Calculated properties

HSEsol predicts that Mg5ZnS2Te4 [P3m1] (+2.4% biaxial strain in the (0001) plane) has a lowest optical phonon frequency at Γ (imaginary shown as negative) of 25.28 cm^-1.
DFT (PBEsol) gives Cs2HfBr6 [P-3m1] a static dielectric constant κ of 8.
DFT (r2SCAN) predicts that Sc2S [No. 164] (uniaxially strained by +3.6% along [1-100]) has a lowest optical phonon frequency at Γ (imaginary shown as negative) of 176.8 cm^-1.
DFT (PBEsol) predicts that Ga2AlAs3 [I-4m2] (at 1 GPa) (remark: without LO-TO splitting) has a highest phonon wavenumber at q = 0 (without LO–TO splitting) of 378 cm^-1.
hybrid DFT (HSE06) predicts that GaZn [No. 166] has a computed band gap of 0.0 eV.
MVS predicts that ordered Mg0.875Hg0.125O [No. 47] (remark: doubtful) has a hole effective mass m_h* harmonically averaged over directions of 0.937 m_e.
PET-OMAD-S (machine-learned potential) predicts that Ga3Al2P4Sb [R3m] has a mean atomic volume of 22 Å³ per atom.
DFT (r2SCAN) gives CuSr2Ge [No. 38] an E_f of -0.4 eV atom⁻¹.
DFT (PBEsol) gives Al3PdSc3Si2 [No. 189] an E_f of -0.8 eV atom⁻¹.
DFT (r2SCAN) predicts that ordered Ta0.5Nb0.5C [No. 187] has a mean atomic volume of 13 Å³ per atom.
SevenNet-0 (machine-learned potential) gives WFe3Si2 [P4/mmm] (-0.75% uniaxial strain along [100]) (remark: without LO-TO splitting) a highest phonon wavenumber at q = 0 (without LO–TO splitting) of 369 cm^-1.
PET-OMat-S (machine-learned potential) gives ordered HgSn0.5Ge0.5P2 [No. 82] an E_f of 0.0 eV atom⁻¹.